Calculated properties

Compound & Space group & Theory & Density of states within about 0.2 eV of the Fermi energy [states/eV per atom] \\
\hline
CaRuN$_{3}$ & Cmcm, no. 63 & TM & 0.458 \\